* Cd3S2Se [Immm]: LDA D(E) averaged from about 0.2 eV below to about 0.2 eV above EF 0.226 states/eV per atom
* ordered Mo0.25W0.75 [#71], +1% (010) biaxial strain: r2SCAN+SOC D(E) averaged from about 0.2 eV below to about 0.2 eV above EF 0.419 states/eV per atom, average Fermi velocity 7.180 10⁵ m/s, strain energy 5.393 meV per atom, mean biaxial stress (tension positive) 5.242 GPa
* Cr2Ge2STe3 [#160]: PBEsol D(E) averaged from about 0.2 eV below to about 0.2 eV above EF 0.295 states/eV per atom, spin polarization near EF 98.68 %, largest on-site spin moment 3.684 Bohr magnetons
* Mo2WTiSi4 [#25]: PBEsol D(E) averaged from about 0.2 eV below to about 0.2 eV above EF 0.471 states/eV per atom, VRH shear modulus G 78.12 GPa, polycrystalline Young's modulus (Hill) 207.1 GPa, Poisson's ratio (Voigt–Reuss–Hill average) 0.326, longitudinal acoustic velocity (polycrystalline average) 6.265 km s⁻¹, aggregate shear-wave velocity VS 3.187 km s⁻¹